Calculated properties

amorphous-phase InGaZnO$_{4}$, O atom (bonded to 2 In and 1 Ga; 3.91 Å from the defect) at interstitial H (charge -1; as H on metal; nearest metals In at 1.8 Å, Zn at 2.0 Å, Ga at 2.9 Å, Ga at 3.0 Å and Ga at 3.2 Å) by r²SCAN (remark: not checked against measurements; a learned potential made the glass; usually not the lowest form at this charge; includes a lasting rearrangement of the glass; without the cell's charged background, about 0.2 eV higher per unit of positive charge; with the core hole its sign may differ) → initial-state O 1s binding-energy shift (relative to its element's mean in the defect-free film) -0.42 eV, initial-state O 1s binding-energy shift (relative to the same atom without the defect) 0.10 eV